| compound | space group | case | method | remark | result | measured |
|---|---|---|---|---|---|---|
| Nb-Mo compound Nb3Mo | #123 | neutral niobium-site vacancy (V_Nb) (next to 4 Mo and 4 Nb), 32-atom host supercell | r2SCAN+rVV10 | - | density of electronic states g(E) within roughly 0.4 eV on either side of the Fermi level 1.012 states/eV per atom | - |
| Ag4Sr2SbAs3 | #115 | neutral strontium-site vacancy (V_Sr), 30-atom host supercell | r2SCAN | - | mean outward relaxation of the nearest neighbours around the defect -0.022 angstrom; maximum change in position of a host atom 0.085 angstrom | - |
| γ2-Al8Mn5 | #160 | magnesium substitutional on aluminum (Mg_Al) (next to 9 Al and 3 Mn), substituted fraction x = 1/16 | r2SCAN | - | density of electronic states g(E) within roughly 0.4 eV on either side of the Fermi level 0.476 states/eV per atom; spin polarization near the Fermi level -28.72 %; cell spin magnetic moment 29.35 μ_B; largest local spin magnetic moment μ_spin 3.488 μ_B | - |
| NiSe2V2O10 | #2 | - | HSE06 | - | calculated widest gap in the density of states around EF 3.299 eV; calculated HOMO-LUMO gap 3.299 eV; largest local spin magnetic moment μ_spin 1.758 μ_B | - |
| La3SnO3 (lanthanum tin oxide) | #2 | sulfur substitutional on oxygen (S_O) (site 3 of 3), substituted fraction x = 1/12 | r2SCAN | doubtful | density of electronic states g(E) within roughly 0.4 eV on either side of the Fermi level 0.213 states/eV per atom | - |
| La-Au-In compound LaAuIn5 | #123 | lead substitutional on indium (Pb_In) (12-fold site), substituted fraction x = 1/20 | r2SCAN+rVV10 | doubtful | ΔE_sub 0.14 eV | - |
| Ti-Nb-Al compound Ti5NbAl6 | #71 | - | HSE06 | doubtful: it includes the strain energy of another functional's geometry | enthalpy of formation -0.45 eV per atom | - |
| La-Co-Ni compound LaCoNi | #187 | neutral hydrogen at an interstitial site (H_i), pure-element reservoirs, 24-atom supercell | vdW-DF2 | doubtful: it includes the strain energy of another functional's geometry | defect formation energy 0.14 eV | - |
| wolframite-type MgMoO4 | P2/c | (001) surface, 4.9 Å film | PBEsol | - | surface formation energy 0.69 J/m² | - |
| V-Ru-Co compound V4Ru3Co | #123 | (110)-oriented surface, thickness t = 4.2 Å | PBEsol | - | density of electronic states g(E) within roughly 0.2 eV on either side of the Fermi level 1.379 states/eV per atom; largest local spin magnetic moment μ_spin 0.000 μ_B | - |
| Ag2CuTaTe4 (silver copper tantalum telluride) | #111 | - | MS1 | - | calculated E_gap 1.20 eV | - |
| bct Sn(101) surface | #139 | thickness t = 7.7 Å | r2SCAN+SOC | - | WF 3.92 eV | Sn (phase not stated): work function = 4.42 eV (polycrystal, less well substantiated, contact potential difference) |
| Ta4InC2As | P-6m2 | Sb substituting for As, 1 in 4 | r2SCAN | - | ΔE_sub 1.88 eV | - |
| SrLa2HfO6 | R3 | N substituting for O (next to 1 Hf, 2 La and 1 Sr), 1 in 18 | PBEsol | - | cell spin magnetic moment 1 μ_B; largest local spin magnetic moment μ_spin 0.646 μ_B | - |
| V6Ge2P | #157 | neutral vanadium-on-germanium antisite, 27-atom host supercell | LDA | - | density of electronic states g(E) within roughly 0.4 eV on either side of the Fermi level 0.811 states/eV per atom | - |
| GaNb2C MAX phase | #194 | - | v2-sregTM | - | density of electronic states g(E) within roughly 0.4 eV on either side of the Fermi level 0.399 states/eV per atom | - |
| LaCrS3 (lanthanum chromium sulfide) | #62 | (010)-oriented surface, thickness t = 3.8 Å | HSE06 | - | largest local spin magnetic moment μ_spin 2.867 μ_B | - |
| Ag4TeO4S | #198 | bismuth substitutional on sulfur (Bi_S), substituted fraction x = 1/4 | r2SCAN | - | lattice parameter along the a axis 8.824 angstrom; ⟨dNN⟩ (dopant site, 4-fold coordination) 2.014 angstrom; volume change per atom 2.911 % | - |
| SnPt2O6 (tin platinum oxide) | #12 | isolated sheet, thickness 1 layer | HSE06+D3 | - | calculated E_gap 3.50 eV | - |
| La3In4Ge (lanthanum indium germanide) | #140 | - | r2SCAN | - | density of electronic states g(E) within roughly 0.4 eV on either side of the Fermi level 0.614 states/eV per atom | - |
| Zr2InSn | P4/mmm | neutral Sn-on-In antisite, 32-atom cell, from the pure elements | MS-B86bl | doubtful: it includes the strain energy of another functional's geometry | defect formation energy -0.14 eV | - |
| Hg3CdSTe3 | #38 | silver substitutional on cadmium (Ag_Cd), substituted fraction x = 1/4 | r2SCAN | - | lattice parameter along the a axis 4.490 angstrom; lattice parameter b 9.039 angstrom; length of lattice vector c 12.82 angstrom; ⟨dNN⟩ (dopant site, 4-fold coordination) 2.723 angstrom; volume change per atom -1.055 % | - |
| ScAg2ZnF7 (scandium silver zinc fluoride) | #44 | - | PBEsol | - | lattice parameter along the a axis 7.420 angstrom; lattice parameter b 10.62 angstrom; length of lattice vector c 7.780 angstrom | - |
| Fe-Co-Pt-Ni compound FeCo2Pt5Ni2 | #123 | (110)-oriented surface, thickness t = 5.7 Å | r2SCAN | - | WF 5.10 eV | - |